Simulation summary

| Formula | Space group | System | Functional | Remark | Result |
|---|---|---|---|---|---|
| ZrTaNb2 | Fm-3m | - | DFT-PBEsol | - | elastic modulus C$_{44}$ 25.02 GPa; intraband plasma frequency ω$_{p}$ (isotropic average) 7.946 eV; (ρλ)_avg over directions 4.219 10⁻¹⁶ Ω m²; ν$_{VRH}$ 0.410; aggregate compressional wave velocity V$_{P}$ 4.432 km/s; transverse acoustic velocity v$_{T}$ in polycrystalline form 1.731 km/s |
| Ta$_{2}$ZrV$_{2}$N$_{5}$ | P3m1 | - | PET-OMAD-S (machine-learned potential) | - | elastic modulus C$_{44}$ 171.1 GPa; ν$_{VRH}$ 0.225; aggregate compressional wave velocity V$_{P}$ 7.333 km/s; transverse acoustic velocity v$_{T}$ in polycrystalline form 4.366 km/s; elastic-constant Debye temperature T$_{D}$ 667.0 K |
| In$_{2}$AsBi | I-42d | - | PET-MAD-S 1.6 (machine-learned potential) | - | elastic modulus C$_{44}$ 28.83 GPa; ν$_{VRH}$ 0.292; aggregate compressional wave velocity V$_{P}$ 3.358 km/s; transverse acoustic velocity v$_{T}$ in polycrystalline form 1.821 km/s; elastic-constant Debye temperature T$_{D}$ 188.7 K |
| Sn$_{6}$S$_{5}$Se | P-3m1 | - | DFT-PBEsol | - | elastic modulus C$_{44}$ 51.99 GPa; ν$_{VRH}$ 0.270; aggregate compressional wave velocity V$_{P}$ 4.371 km/s; transverse acoustic velocity v$_{T}$ in polycrystalline form 2.453 km/s; elastic-constant Debye temperature T$_{D}$ 281.6 K |
| MgRh$_{2}$B$_{2}$ | I4/mmm | - | MACE-MPA-0 (machine-learned potential) | - | elastic modulus C$_{44}$ 78.25 GPa; ν$_{VRH}$ 0.281; aggregate compressional wave velocity V$_{P}$ 6.014 km/s; transverse acoustic velocity v$_{T}$ in polycrystalline form 3.319 km/s; elastic-constant Debye temperature T$_{D}$ 484.1 K |
| BaPd$_{2}$Zn | R-3m | - | SevenNet-l3i5 (machine-learned potential) | - | elastic modulus C$_{44}$ 9.57 GPa; ν$_{VRH}$ 0.331; aggregate compressional wave velocity V$_{P}$ 3.143 km/s; transverse acoustic velocity v$_{T}$ in polycrystalline form 1.581 km/s; elastic-constant Debye temperature T$_{D}$ 181.9 K |
| YPdAg$_{4}$ | R3m | - | MACE-MPA-0 (machine-learned potential) | - | elastic modulus C$_{44}$ 32.26 GPa; ν$_{VRH}$ 0.336; aggregate compressional wave velocity V$_{P}$ 3.894 km/s; transverse acoustic velocity v$_{T}$ in polycrystalline form 1.934 km/s; elastic-constant Debye temperature T$_{D}$ 240.1 K |
| Y3PdCu2 | P4/mmm | - | PET-MAD-S 1.6 (machine-learned potential) | - | elastic modulus C$_{44}$ 30.43 GPa; ν$_{VRH}$ 0.311; aggregate compressional wave velocity V$_{P}$ 4.227 km/s; transverse acoustic velocity v$_{T}$ in polycrystalline form 2.212 km/s; elastic-constant Debye temperature T$_{D}$ 267.0 K |
| MgSc$_{4}$Zr | P4/mmm | - | MACE-MPA-0 (machine-learned potential) | - | elastic modulus C$_{44}$ 50.28 GPa; ν$_{VRH}$ 0.246; aggregate compressional wave velocity V$_{P}$ 5.038 km/s; transverse acoustic velocity v$_{T}$ in polycrystalline form 2.923 km/s; elastic-constant Debye temperature T$_{D}$ 334.6 K |
| Cu$_{4}$Sb | I4/m | - | MACE-MPA-0 (machine-learned potential) | - | elastic modulus C$_{44}$ 33.17 GPa; ν$_{VRH}$ 0.383; aggregate compressional wave velocity V$_{P}$ 4.035 km/s; transverse acoustic velocity v$_{T}$ in polycrystalline form 1.758 km/s; elastic-constant Debye temperature T$_{D}$ 244.2 K |
| Be2ZnAs2 | P3m1 | - | PET-OMat-S (machine-learned potential) | - | elastic modulus C$_{44}$ 16.35 GPa; ν$_{VRH}$ 0.296; aggregate compressional wave velocity V$_{P}$ 4.612 km/s; transverse acoustic velocity v$_{T}$ in polycrystalline form 2.484 km/s; elastic-constant Debye temperature T$_{D}$ 316.2 K |
| ordered Cd$_{0.75}$Hg$_{0.25}$Se$_{0.25}$Te$_{0.75}$ | R3m | - | DFT-PBEsol | - | elastic modulus C$_{44}$ 12.16 GPa; ν$_{VRH}$ 0.353; aggregate compressional wave velocity V$_{P}$ 3.129 km/s; transverse acoustic velocity v$_{T}$ in polycrystalline form 1.491 km/s; elastic-constant Debye temperature T$_{D}$ 156.1 K |
| MnHfF$_{6}$ | R-3 | - | DFT-PBEsol | - | elastic modulus C$_{44}$ 28.13 GPa; max. atomic spin moment m$_{s}$ 4.370 Bohr magnetons; ν$_{VRH}$ 0.064; aggregate compressional wave velocity V$_{P}$ 3.149 km/s; transverse acoustic velocity v$_{T}$ in polycrystalline form 2.149 km/s; elastic-constant Debye temperature T$_{D}$ 270.6 K |
| IrRhZnAl | F-43m | - | DFT-PBEsol | - | elastic modulus C$_{44}$ 127.4 GPa; ν$_{VRH}$ 0.289; aggregate compressional wave velocity V$_{P}$ 5.547 km/s; transverse acoustic velocity v$_{T}$ in polycrystalline form 3.020 km/s; elastic-constant Debye temperature T$_{D}$ 424.1 K |
| tetragonal PdO | P42/mmc | - | PET-OMAD-S (machine-learned potential) | - | elastic modulus C$_{44}$ 28.81 GPa; ν$_{VRH}$ 0.405; aggregate compressional wave velocity V$_{P}$ 5.064 km/s; transverse acoustic velocity v$_{T}$ in polycrystalline form 2.026 km/s; elastic-constant Debye temperature T$_{D}$ 295.8 K |
| ordered Cd$_{0.6}$Hg$_{0.4}$Se$_{0.4}$Te$_{0.6}$ | R3m | - | DFT-PBEsol | - | elastic modulus C$_{44}$ 12.37 GPa; ν$_{VRH}$ 0.357; aggregate compressional wave velocity V$_{P}$ 3.090 km/s; transverse acoustic velocity v$_{T}$ in polycrystalline form 1.456 km/s; elastic-constant Debye temperature T$_{D}$ 154.0 K |
| Ga$_{3}$B$_{2}$NP$_{4}$ | R3m | - | PET-MAD-S 1.6 (machine-learned potential) | - | elastic modulus C$_{44}$ 79.62 GPa; ν$_{VRH}$ 0.219; Vickers hardness (empirical model) 12.69 GPa; aggregate compressional wave velocity V$_{P}$ 7.512 km/s; transverse acoustic velocity v$_{T}$ in polycrystalline form 4.507 km/s; elastic-constant Debye temperature T$_{D}$ 604.6 K |
| Ni2AuAg3 | P4/mmm | - | EAM (force field) | - | elastic modulus C$_{44}$ 58.81 GPa; ν$_{VRH}$ 0.369; aggregate compressional wave velocity V$_{P}$ 4.016 km/s; transverse acoustic velocity v$_{T}$ in polycrystalline form 1.832 km/s; elastic-constant Debye temperature T$_{D}$ 247.7 K |
| NbRhAg$_{2}$ | P4/mmm | in the unit cell of NbRhCo$_{2}$ | DFT (LDA) | - | elastic modulus C$_{44}$ 265.5 GPa |
| Cs$_{3}$RbTeHI | I4mm | - | PET-MAD-S 1.6+D3(BJ) (machine-learned potential) | - | elastic modulus C$_{44}$ 4.81 GPa; highest Γ-point phonon frequency of the simulation cell 603.3 1/cm; energy of mixing ΔE$_{mix}$ (reference states: Cs$_{4}$TeHI and Rb$_{4}$TeHI, both in space group I4mm) 17.09 meV/atom; ν$_{VRH}$ 0.271; aggregate compressional wave velocity V$_{P}$ 2.269 km/s; transverse acoustic velocity v$_{T}$ in polycrystalline form 1.273 km/s |
| ordered Hg$_{0.25}$Cd$_{0.75}$S$_{0.25}$Te$_{0.75}$ | R3m | - | PET-OMat-S (machine-learned potential) | - | elastic modulus C$_{44}$ 12.41 GPa; ν$_{VRH}$ 0.332; aggregate compressional wave velocity V$_{P}$ 3.084 km/s; transverse acoustic velocity v$_{T}$ in polycrystalline form 1.546 km/s; elastic-constant Debye temperature T$_{D}$ 159.7 K |
| Ca$_{3}$NSb | P6$_{3}$/mmc | - | PET-MAD-S 1.6 (machine-learned potential) | - | elastic modulus C$_{44}$ 13.56 GPa; ν$_{VRH}$ 0.239 |
| Hf$_{2}$RhZn | P4/mmm | - | PET-OMAD-S (machine-learned potential) | - | elastic modulus C$_{44}$ 47.04 GPa; ν$_{VRH}$ 0.399; aggregate compressional wave velocity V$_{P}$ 3.739 km/s; transverse acoustic velocity v$_{T}$ in polycrystalline form 1.535 km/s; elastic-constant Debye temperature T$_{D}$ 200.3 K |
| Sr$_{2}$Li$_{2}$CoO$_{2}$S$_{2}$ | I4/mmm | - | MACE-MPA-0 (machine-learned potential) | doubtful: it relaxed to a cell whose proportions differ from the given one's by over 8% | elastic modulus C$_{44}$ 39.50 GPa; ν$_{VRH}$ 0.239; aggregate compressional wave velocity V$_{P}$ 5.680 km/s; transverse acoustic velocity v$_{T}$ in polycrystalline form 3.328 km/s; elastic-constant Debye temperature T$_{D}$ 434.7 K |